Q: What does HSE06 give for a V_Ca^{×} center in Al3PtCa2 in P63/mmc (supercell of 36 atoms)?
A: The DOS within ~0.4 eV of EF is 0.311 states/eV per atom.

Task: estimate the HSE06 result for Y4PtGa3 in Cm.
Answer: DOS within ~0.4 eV of EF 0.550 states/eV per atom

Q: What does BEEF-vdW give for CoIrGe2 in Fm-3m (remark: doubtful: the average over energy may be far from the value at the Fermi level itself, and can even change the other way)?
A: The DOS within ~0.4 eV of EF is 0.587 states/eV per atom and the spin polarisation in the vicinity of the Fermi level is -24.24 %.

Task: estimate the HSE06 result for Si substituting for P (site 2 of 2) in B7N5P2 in R3m (12.5% Si).
Answer: DOS within ~0.4 eV of EF 0.041 states/eV per atom